[DFT-PBEsol] tetragonal Mg₂Cd₂ZnSe₅ (I4̄m2) (remark: doubtful): static εr = 9.3
[DFT-r2SCAN] orthorhombic MoC (Cmcm), at a pressure of 8 GPa: volume per atom = 10.7 A^3/atom
[MACE-MPA-0 (machine-learned potential)] rutile GeO2 (P42/mnm), +5.4% shear strain between [001] and [100] (remark: without LO-TO splitting): ω_max(Γ) = 778 1/cm; vs measured: unstrained GeO2 (rutile, P42/mnm): highest zone-centre phonon = 870 cm⁻¹ (B2g Raman)
[DFT-PBEsol] trigonal Y₂CN₂O₂ (P3̄m1), -3% biaxial strain parallel to (0001) (remark: without LO-TO splitting): ω_max(Γ) = 2158 1/cm
[DFT-r2SCAN] trigonal Nb₂WTiC₄ (P3m1): volume per atom = 11.1 A^3/atom
[DFT-PBEsol] monoclinic Fe₂Al₃Ga (C2), +1% (001) biaxial strain, out-of-plane dimension fixed (remark: without LO-TO splitting): ω_max(Γ) = 475 1/cm
[DFT-PBEsol] ZnSe (remark: doubtful): relative permittivity εr (electronic contribution, averaged over directions) = 7.437, isotropically averaged refractive index n(λ → ∞) = 2.727; vs measured: electronic permittivity = 5.9 (cubic), refractive index = 2.4 (infrared)
[DFT-PBEsol] trigonal GeV₂C₂Sn (P3m1) (remark: doubtful: the cells may be in different spin or electronic states, so their differences needn't come from the stated change): E_form = 0.68 eV atom⁻¹
[DFT-r2SCAN] Mg3HgS4 (Cmmm): calculated electronic band gap = 0.63 eV
[DFT-PBEsol] monoclinic Cs₄HFBr₂ (P2/m): static εr = 8.4
[PET-OMAD-S (machine-learned potential)] orthorhombic Ga₃Al₅ (Cmmm): volume per atom = 16.5 A^3/atom
[DFT-HSE06] triclinic ZnSb (P1̄): electronic DOS in a window of about ±0.2 eV centered on the Fermi energy = 0.041 states/eV per atom
[MS2] hexagonal CdSnS₂ (P6₃mc) (remark: doubtful: it includes the strain energy of another functional's geometry): E_form = -0.41 eV atom⁻¹
[DFT-HSE06] yavapaiite-type BaGeP₂O₈: calculated electronic band gap = 6.55 eV
[DFT-r2SCAN] triclinic BaCu₂SiS₃Se (P1): min. optical phonon freq. at Γ (imag. as negative) = 37.43 1/cm
[LDA (VWN)] MoRu (Pmma): electronic DOS in a window of about ±0.2 eV centered on the Fermi energy = 1.175 states/eV per atom, mean magnitude of the group velocity on the Fermi surface = 3.738 10⁵ m/s
[SevenNet-0 (machine-learned potential)] triclinic Sr₄Zr₃PbO₁₂ (P1̄): E_form = -2.89 eV atom⁻¹
[r2SCAN+SOC] hexagonal TaW₂MoP₄ (P6̄m2): electronic DOS in a window of about ±0.2 eV centered on the Fermi energy = 0.390 states/eV per atom
[DFT-HSE06] trigonal CuLuSe₂ (P3m1) (remark: without LO-TO splitting): ω_max(Γ) = 231 1/cm
[rVV10] trigonal Al₂Ge (P3̄m1) (remark: without LO-TO splitting): ω_max(Γ) = 208 1/cm
[DFT-HSE06] cubic CoGaGe (F4̄3m) (remark: without LO-TO splitting): ω_max(Γ) = 232 1/cm
[DFT-r2SCAN] orthorhombic Ti₆Mn₃TlCd₂ (Cmmm): E_form = -0.09 eV atom⁻¹
[r2SCAN+SOC] rhombohedral Y₂TeSe (R3m), +1.5% strain applied along the [112̄0] axis (remark: doubtful): mean magnitude of the group velocity on the Fermi surface = 2.807 10⁵ m/s
[DFT-HSE06] ZnCu3 (Fm-3m): calculated electronic band gap = 0.00 eV